{"formula": "amorphous Ga2O3", "case": "Ga atom (bonded to 4 O; 3.00 Å from the defect) at an O vacancy holding one H (charge -1; as H on metal; the missing O was bonded to 3 Ga; nearest metals Ga at 1.9 Å, Ga at 1.9 Å, Ga at 2.0 Å, Ga at 2.6 Å and Ga at 3.2 Å)", "xc": "r2SCAN", "remark": "not checked against measurements; a learned potential made the glass; metals trap two of the electrons; without the cell's charged background, about 0.2 eV higher per unit of positive charge; with the core hole its sign may differ", "initial-state ΔBE(Ga 1s) vs. the Ga mean in the defect-free film [eV]": 0.33, "initial-state contribution to the Ga 1s binding energy shift, referenced to the same atom with no defect present [eV]": -0.03}
{"formula": "a-Ga-Zn-O (cation ratio Ga:Zn = 5:1)", "case": "Ga atom (bonded to 4 O; 3.86 Å from the defect) at an O vacancy with one H 4.0 Å away (charge +1; as H on metal; the missing O was bonded to 3 Ga; the metals nearest to the vacant site are Ga at 1.7 Å, Ga at 2.1 Å, Ga at 2.4 Å, Ga at 3.0 Å and Ga at 3.4 Å)", "xc": "r2SCAN", "remark": "not checked against measurements; a learned potential made the glass; includes a lasting rearrangement of the glass; without the cell's charged background, about 0.2 eV higher per unit of positive charge; with the core hole its sign may differ", "initial-state ΔBE(Ga 1s) vs. the Ga mean in the defect-free film [eV]": -0.09, "initial-state contribution to the Ga 1s binding energy shift, referenced to the same atom with no defect present [eV]": 0.06}
{"formula": "a-In-Ga-O (cation ratio In:Ga = 1:5)", "case": "Ga atom (bonded to 4 O and 1 H; to 4 O without the defect; 1.76 Å from the defect) at interstitial H (charge -1; as H on metal; nearest metals Ga at 1.7 Å, Ga at 1.8 Å, Ga at 2.7 Å, Ga at 3.2 Å and Ga at 3.2 Å)", "xc": "r2SCAN", "remark": "not checked against measurements; a learned potential made the glass; usually not the lowest form at this charge; without the cell's charged background, about 0.2 eV higher per unit of positive charge; with the core hole its sign may differ", "initial-state ΔBE(Ga 1s) vs. the Ga mean in the defect-free film [eV]": 0.03, "initial-state contribution to the Ga 1s binding energy shift, referenced to the same atom with no defect present [eV]": -0.40}
{"formula": "a-Ga-Zn-O (cation ratio Ga:Zn = 2:1)", "case": "Ga atom (bonded to 4 O; to 5 O without the defect; 3.10 Å from the defect) at interstitial H (charge +1; as a hydroxyl; nearest metals Ga at 2.4 Å, Zn at 2.5 Å, Zn at 2.6 Å, Ga at 2.7 Å and Ga at 3.0 Å)", "xc": "r2SCAN", "remark": "not checked against measurements; a learned potential made the glass; includes a lasting rearrangement of the glass; without the cell's charged background, about 0.2 eV higher per unit of positive charge; with the core hole its sign may differ", "initial-state ΔBE(Ga 1s) vs. the Ga mean in the defect-free film [eV]": 0.13, "initial-state contribution to the Ga 1s binding energy shift, referenced to the same atom with no defect present [eV]": 0.32}